When Si substituting for Al in InAlO3 [P63/mmc] (1 in 6) is calculated with PBE+D3(BJ) (remark: doubtful: it includes the strain energy of another functional's geometry), the ΔE_sub is 2.59 eV.